[DFT-PBEsol] RuIr (001) surface [Pmma], film thickness 9.4 Å: density of states within about 0.2 eV of the Fermi level = 1.506 states/eV per atom
[DFT-PBEsol] NbW2 (10-10) surface [P-3m1], film thickness 7.8 Å: density of states within about 0.2 eV of the Fermi level = 0.948 states/eV per atom
[DFT-r2SCAN] HfV2B6 (10-10) surface [P6/mmm], film thickness 18.2 Å: density of states within about 0.2 eV of the Fermi level = 0.379 states/eV per atom
[DFT (LDA)] MnAgZn (110) surface [P4/nmm], film thickness 3.9 Å: density of states within about 0.2 eV of the Fermi level = 0.860 states/eV per atom
[vdW-DF-C09] Sc5SnTe5 (100) surface [C2/m], film thickness 6.1 Å: density of states within about 0.2 eV of the Fermi level = 0.629 states/eV per atom
[WC] Y3Cu2Zn4 [C2/m], (110) surface, 7.9 Å film: density of states within about 0.2 eV of the Fermi level = 0.901 states/eV per atom
[DFT-PBEsol] BaLaTe2 (11-20) surface [R-3m], film thickness 11.6 Å (remark: doubtful): density of states within about 0.2 eV of the Fermi level = 0.564 states/eV per atom
[DFT-r2SCAN] Mg2ScCu (100) surface [I4/mmm], film thickness 11.1 Å (remark: doubtful): density of states within about 0.2 eV of the Fermi level = 0.620 states/eV per atom
[DFT-HSE06] Zr4N5 [C2/m]: density of states within about 0.2 eV of the Fermi level = 0.181 states/eV per atom
[MS0] Ta2WMo2 [Fmm2]: density of states within about 0.2 eV of the Fermi level = 0.548 states/eV per atom
[optB88-vdW] MgScCu2 (110) surface [Fm-3m], film thickness 6.7 Å: density of states within about 0.2 eV of the Fermi level = 0.721 states/eV per atom
[DFT-PBEsol] IrNi4Zn5 (110) surface [P4/mmm], film thickness 6.2 Å (remark: doubtful): density of states within about 0.2 eV of the Fermi level = 0.670 states/eV per atom
[DFT (LDA)] CaTl3 (111) surface [Pm-3m], film thickness 22.0 Å: density of states within about 0.2 eV of the Fermi level = 0.608 states/eV per atom
[HSEsol] Pd2Ni2Zn3 (10-11) surface [R-3m], film thickness 3.5 Å: density of states within about 0.2 eV of the Fermi level = 0.233 states/eV per atom
[DFT-r2SCAN] Zr2AuAl2 [P4/mbm]: density of states within about 0.2 eV of the Fermi level = 0.315 states/eV per atom
[v2-sregTM] NbRh5 (100) surface [Cmmm], film thickness 3.8 Å: density of states within about 0.2 eV of the Fermi level = 1.811 states/eV per atom
[r2SCAN+rVV10] LaCoC (010) surface [P21/c], film thickness 9.3 Å: density of states within about 0.2 eV of the Fermi level = 0.424 states/eV per atom
[DFT (LDA)] Au3Ge2 (010) surface [P-1], film thickness 10.5 Å: density of states within about 0.2 eV of the Fermi level = 0.429 states/eV per atom
[DFT-r2SCAN] CaCoGa4 (001) surface [Pmma], film thickness 13.5 Å: density of states within about 0.2 eV of the Fermi level = 0.475 states/eV per atom
[vdW-DF-cx] LaIrRhSb2 (100) surface [P4/nmm], film thickness 4.6 Å: density of states within about 0.2 eV of the Fermi level = 0.351 states/eV per atom
[DFT-HSE06] HfVAu4 [P4/mmm]: density of states within about 0.2 eV of the Fermi level = 0.284 states/eV per atom, spin polarisation near the Fermi level = 29.97 %, largest spin moment on one atom = 2.296 μB
[DFT-PBEsol] Ta2MoGe2Si4 [C2], (001) surface, 19.8 Å film: density of states within about 0.2 eV of the Fermi level = 0.510 states/eV per atom
[DFT-PBEsol] Zr4Cu3 (101) surface [I4/mmm], film thickness 12.7 Å: density of states within about 0.2 eV of the Fermi level = 0.828 states/eV per atom
[vdW-DF2] MoRu4Co [P-6m2]: density of states within about 0.2 eV of the Fermi level = 1.014 states/eV per atom, spin polarisation near the Fermi level = -5.41 %, largest spin moment on one atom = 1.265 μB